Computed values

Formula, Symmetry, System, Method, Remark, Result
CoRuCu10, Pm, -, HSEsol, -, "near-Fermi-level density of states (DOS, window half-width ≈ 0.4 eV) 0.311 states/eV per atom; spin polarization P close to the Fermi level -19.29 %"
Hf2V2C3, C2/m, -, AM05, -, "near-Fermi-level density of states (DOS, window half-width ≈ 0.2 eV) 0.412 states/eV per atom"
BaGe5, P6/mmm, -, r2SCAN+rVV10, doubtful, "near-Fermi-level density of states (DOS, window half-width ≈ 0.2 eV) 0.296 states/eV per atom"
IrCo4Al2, R3m, on the lattice of IrCo4Ni2, GGA-PBEsol, -, "near-Fermi-level density of states (DOS, window half-width ≈ 0.2 eV) 0.985 states/eV per atom; spin polarization P close to the Fermi level -31.92 %; maximum local spin moment 1.501 Bohr magnetons"
ordered Mg0.25Hg0.75Se0.75Te0.25, P3m1, +3% biaxial strain in the (11-20) plane, r²SCAN, -, (11-20) out-of-plane strain -2.992 %
In3Al2P3Sb2, Imm2, -0.5% uniaxial strain along [100], GW (G0W0 from HSE06), -, calculated bandgap energy 1.36 eV
CdNbO3, R-3, -, r²SCAN, doubtful: it includes the strain energy of another functional's geometry, E_form -2.21 eV per atom
Ba4PBiS, I4mm, -, r²SCAN, -, mean atomic volume 41.8 Å^3/atom